Simulation summary

Compound & System & Theory & Remark & Result \\
\hline
isolated system of one neutral scandium atom and one neutral bromine atom & lowest electronic state found, classical scattering by the repulsive part of the potential, by centre-of-mass energy & scalar-relativistic Hartree-Fock & not checked against measurements & momentum-transport cross section for collisions at 100 eV 4.26 Å²; momentum-transport cross section for collisions at 300 eV 2.49 Å²; momentum-transport cross section for collisions at 1000 eV 1.20 Å²; momentum-transport cross section for collisions at 3000 eV 0.588 Å² \\
isolated slab with 8 metal-atom layers built from bulk ferroelectric Pca21 Hf0.5Zr0.5O2 in the (011) orientation & polar axis c, Hf and Zr in alternate planes, with 3 H2O taken up on each face per 37 Å² cell & r2SCAN+rVV10 & not checked against measurements & percent change in the distance between cation planes 7 and 8 with respect to the bulk (counting from the positively polarized surface) 2.4 % \\
amorphous AlF3 & reaction Al(NMe2)2* + F* + Ga(NMe2)3(g) → Al(NMe2)3* + GaF(NMe2)2(g) at a top Al atom (originally bonded to 5 F), 1.39 nm² cell & r2SCAN+rVV10 & not checked against measurements; one site of one small amorphous model & reaction energy for uptake of the ligand 0.85 eV \\
gas-phase dissociative ionization e⁻ + SnMe(OMe)2 → SnMe(OMe)⁺ + OCH3 + 2 e⁻ & - & PBE0-D3(BJ)//ωB97X-D3(BJ) & not checked against measurements & 0 K thermochemical threshold energy 9.69 eV \\
reaction CH* → C* + H* on Al-terminated θ-CuAl2(001) & - & rev-vdW-DF2 & - & C-H bond length in the transition state (breaking bond) 1.74 Å; magnitude of the imaginary frequency at the transition state in the rigid-slab approximation 1182 cm^-1; transition-state net Bader charge of the adsorbate -2.62 e; ΔZPE‡ (forward) -0.18 eV \\
the reactant complex of the gas-phase protolysis MoCl4 + (CH3)3CNH2 → Mo((CH3)3CNH)Cl3 + HCl & triplet & ωB97X-D3(BJ) & - & r(Mo–Cl) of the scissile bond 2.26 Å; Mayer bond order of the reaction's scissile Mo–Cl bond 1.05; r(H–N) of the scissile bond 1.02 Å; Mayer bond order of the reaction's scissile H–N bond 0.95; d(Mo–N) for the bond formed by the reaction 2.30 Å; Mayer bond order of the Mo–N bond formed in the reaction 0.40 \\
the gas-phase dissociative ionization e⁻ + InMe2(SH) → InMe2⁺ + SH + 2 e⁻ & - & r2SCAN-D4//ωB97X-D3(BJ) & not checked against measurements & 0 K thermochemical threshold energy 9.21 eV \\
clean a-Al2O3 & reaction Al* + 3 CH3COOH(g) → Al vacancy holding 3 H + Al(CH3COO)3(g) at a top Al atom (originally bonded to 3 O), 1.11 nm² cell & r2SCAN+rVV10 & this method missed its lab check on which materials etch; one patch of a glass that a learned potential made & net reaction energy per atom removed -3.18 eV \\
H2O/2OH defect from one additional water molecule in amorphous In-Ga-Zn-O (cation composition 3:1:2) & charge 0, as two hydroxyls, with O bonded to Zn at 1.97 Å, Zn at 2.04 Å, In at 2.34 Å, and O bonded to Zn at 1.95 Å, Zn at 2.16 Å, In at 2.28 Å & r²SCAN & a learned potential made the glass & highest harmonic vibrational frequency of the defect atoms (host fixed) 3268 cm^-1; mean Bader charge on those oxygen atoms -1.28 e \\
amorphous mixed oxide of indium, gallium and zinc in the atomic proportions 1:3:6 & O atom (neighbours Zn at 1.92 Å (which has 4 O), Zn at 2.00 Å (5 O), In at 2.02 Å (4 O); 2.41 Å from the defect) at an O vacancy holding one H (charge -1; as H on metal; the missing O was bonded to 1 Ga and 2 Zn; nearest metals Ga at 1.5 Å, Zn at 1.7 Å, Zn at 1.8 Å, Zn at 2.7 Å and Ga at 3.3 Å) & r²SCAN & such values missed their lab check; a learned potential made the glass; metals trap two of the electrons, and in HSE06 such forms are almost never as stable as charge +1 & ¹⁷O C_Q -4.97 MHz; asymmetry ηQ of the quadrupole coupling tensor 0.76 \\
H-capped (001) face of silicon with 2×1 periodicity & band of the bend of SiH bonded to two Si (mixed with the bend of H bonded to two Si; the lower in wavenumber of 2 such; one mode per cell) at the reacting site after the step H* + H* → H2(g) (with both atoms from the first of two neighbouring top atoms that aren't dimerised (SiH-H and SiH-H); each site atom also has an outer H), 2.4 nm² cell & r2SCAN+rVV10 & the product may have lower forms & portion of the band attributable to the stated motion 69 % \\
a-InGaZnO4 cooled at a rate of 270 × 10¹² K/s & Ga atom (neighbours O at 1.86, 1.91, 1.96 and 2.01 Å; H at 1.71 Å; nearest metal Ga at 3.01 Å; 1.71 Å from the defect) at an O vacancy holding one H (charge +1; as H on metal; the missing O was bonded to 2 In and 2 Ga; nearest metals Ga at 1.8 Å, In at 2.1 Å, Ga at 2.3 Å, In at 2.5 Å and In at 3.6 Å) & r²SCAN & not checked against measurements; a learned potential made the glass; without the cell's charged background, about 0.2 eV higher per unit of positive charge; with the core hole its sign may differ & initial-state ΔBE(Ga 1s) vs. the Ga mean in the defect-free film 0.56 eV; Ga 1s binding energy shift without final-state effects, relative to the same atom in the absence of the defect 0.49 eV \\